At the PBEsol+DMFT level, a film with its surfaces parallel to the (001) planes of DyTiGe (ca. 8 Å thick, outermost dysprosium exchanged for scandium) shows a long-time d-shell moment in the paramagnet (maximum over sites) of 0.354 μ_B, a largest unscreened (instantaneous) d-shell local moment of 1.665 μ_B and a quasiparticle mass enhancement of 1.320.

According to PET-OMat-S (machine-learned potential), Cl at the S position in Y₄SeS₂ [R-3m, No. 166] (substitution level 1/8) has a substitution energy E_sub of 1.39 eV.

At the MACE-MPA-0 (machine-learned potential) level, the neutral W vacancy in Ta₃W₂Mo₄ [P-3m1, No. 164] (36-atom supercell, elemental reference states) shows a formation energy of 4.05 eV.

At the hybrid DFT (HSE06) level, Al substituting for Pd (11-fold site) in Pd2Si [P-62m] (5.56% Al) shows a DOS near EF (about ±0.4 eV) of 0.156 states/eV per atom.

At the hybrid DFT (HSE06) level, the (110) surface of SrCO₃ [Ama2, No. 40] (5.4-Å-thick slab) shows an E_vac − E_VBM of 6.94 eV.

According to hybrid DFT (HSE06), NaAuI₃ [C2/m, No. 12] has a formation enthalpy of -0.67 eV per atom.

According to LAK, BaIrSO [P2₁/m, No. 11] (remark: doubtful: it includes the strain energy of another functional's geometry) has a formation enthalpy of -1.52 eV per atom.

According to DFT (PBEsol), the (001) surface of Cd₄SnSe₅ [I4/mmm, No. 139] (14.2-Å-thick slab) has a workfunction of 4.43 eV.

According to hybrid DFT (HSE06), Ag₂SnTe₃ [Cc, No. 9] has a calculated largest Eg near the Fermi energy of 0.431 eV and a calculated occupied-unoccupied gap of 0.431 eV. In experiments on Ag2SnTe3 (phase not stated), the band gap is 0.08 eV (thermal gap, transport).

At the hybrid DFT (HSE06) level, a neutral P vacancy (next to 3 Mo, 2 Nb and 1 Ta) in TaNbMoP3 [Cm] (36-atom cell) shows a DOS near EF (about ±0.4 eV) of 0.326 states/eV per atom.

According to PET-MAD-S 1.6 (machine-learned potential), Se substituting for Sb (next to 1 Al and 3 In) in InAl5P4Sb2 [P3m1] (1 in 6) has a substitution energy E_sub of -1.20 eV.

According to DFT (r2SCAN), Pb substituting for In (6-fold site) in Pd2In3 [P-3m1] (1 in 18) has a substitution energy E_sub of 0.91 eV.

At the DFT (r2SCAN) level, Se substituting for P (site 4 of 6) in AlB2P3 [P3m1] (1 in 18) shows a cell length a of 3.380 Å, a c-axis length of 17.48 Å, an average nearest-neighbor distance at the doped site of 2.138 Å and a volume change per atom of 0.252 %.

According to r²SCAN+D3(BJ), the neutral Se vacancy (site 3 of 9) in Pt₅Se₉Te [P3m1, No. 156] (45-atom supercell, elemental reference states) has a formation energy of 1.65 eV.

According to DFT (PBEsol), Sn at the Ga position in Ta₂MoGa [P4/mmm, No. 123] (substitution level 1/8) has a DOS near EF (about ±0.4 eV) of 0.593 states/eV per atom.

At the DFT (r2SCAN) level, Ba₆SnGeO₂ [Fm-3m, No. 225] shows a Voigt–Reuss–Hill shear modulus of 27.96 GPa, a polycrystalline Young's modulus (Hill) of 68.48 GPa, a Poisson's ratio νH in the Hill approximation of 0.224, a longitudinal acoustic velocity (polycrystalline average) of 3.798 km/s, a S-wave velocity of the polycrystalline material of 2.264 km/s and a Debye temperature ΘD from the average sound velocity of 235.3 K.

At the DFT (PBEsol) level, the (010) surface of Zr3MoC2N2 [Cm] (4.8 Å film) shows an E_surf of 2.93 J/m^2.

At the r²SCANh level, the neutral N vacancy (next to 3 In and 3 Y) in YSc₃In₂N₆ [P-3m1, No. 164] (36-atom supercell) (remark: doubtful) shows a net spin magnetisation per cell of 0.999 μ_B.

According to PET-OMAD-S (machine-learned potential), MgHfPt₂SbAs [Fdd2, No. 43] has a mean atomic volume of 20.0 Å3/atom.

According to optB88-vdW, Ti substituting for Ca (4-fold site) in Ca5Pd2 [P-1] (1 in 20) (remark: doubtful: it includes the strain energy of another functional's geometry) has a substitution energy E_sub of 1.44 eV.

According to BEEF-vdW, Cs at the Ba position (next to 8 Ba, 4 Ca and 2 Sr) in Ba₂SrCa [P4mm, No. 99] (substitution level 1/16) (remark: doubtful: it includes the strain energy of another functional's geometry) has a substitution energy E_sub of 0.77 eV.

At the PBEsol+DMFT level, Ni substituting for Co in AgCoF4 [P2/m] (1 in 4) shows a long-time d-shell moment in the paramagnet (maximum over sites) of 2.853 μ_B and a largest unscreened (instantaneous) d-shell local moment of 2.881 μ_B.

According to hybrid DFT (HSE06), the (110) surface of Hf₄PdCu [P4/mmm, No. 123] (6.7-Å-thick slab) has a calculated bandgap of 0.00 eV.

According to PET-OMat-S (machine-learned potential), Ti at the Sr position in SrCu₂O₃ [Cmmm, No. 65] (substitution level 1/6) has a substitution energy E_sub of -0.11 eV.